DFT results

r2SCAN+rVV10 run on wurtzite Al0.67Sc0.33N(0001) capacitor with short-circuited Cu(111) electrodes, 8 cation planes thick, ordered alloy with zigzag chains of the rarer cation, fcc Cu strained to fit the film, abrupt single-domain model, at the interface that the polarization points toward (remark: not checked against measurements) finished: area-normalised count of contacts from film aluminum to electrode copper = 18.1 per nm², minimum d(Al–Cu) across the interface (film Al, electrode Cu) = 2.58 angstrom, average Al(film)–Cu(electrode) contact distance = 2.78 angstrom, area-normalised count of contacts from film scandium to electrode copper = 16.9 per nm², minimum d(Sc–Cu) across the interface (film Sc, electrode Cu) = 2.66 angstrom, average Sc(film)–Cu(electrode) contact distance = 3.14 angstrom
RPBE on rescaled r2SCAN geometries run on TiAl (space group P4/mmm), isolated 0.92 nm thick (111) slab, slab of 4 atomic layers, T = 300 K, current in the [11-2] direction, Miller indices based on the 4-atom cell (remark: not checked against measurements; functionals differ widely on its moments) finished: G_ball/W (ΔEF = -0.2 eV) = 6.06 G₀/nm, G_ball/W (ΔEF = -0.1 eV) = 5.88 G₀/nm, G_ball/W (ΔEF = +0.1 eV) = 6.26 G₀/nm, G_ball/W (ΔEF = +0.2 eV) = 6.48 G₀/nm
ωB97X-D3(BJ) run on an intermediate of the gas-phase ligand exchange In(CH3)3 + Al(C2H5)3 → In(C2H5)(CH3)2 + Al(C2H5)2(CH3), singlet, with both the old and the new bonds finished: length of the In–C bond that is cleaved in the reaction = 2.38 angstrom, indium-carbon bond order from Mayer analysis for the bond that the reaction breaks = 0.43, length of the Al–C bond that is cleaved in the reaction = 2.16 angstrom, aluminum-carbon bond order from Mayer analysis for the bond that the reaction breaks = 0.64, d(In–C) for the bond formed by the reaction = 2.38 angstrom, indium-carbon bond order from Mayer analysis for the bond that the reaction forms = 0.38
r2SCAN run on m-HfO2, C on the O site (C_O), threefold-coordinated O site, charge state +4, C relaxed off-site into an interstitial–vacancy-like configuration finished: minimum principal value of the onsite force-constant tensor Φii of the carbon atom = 6.5 eV/Å², intermediate principal value of the onsite force-constant tensor Φii of the carbon atom = 41.5 eV/Å², maximum principal value of the onsite force-constant tensor Φii of the carbon atom = 46.2 eV/Å²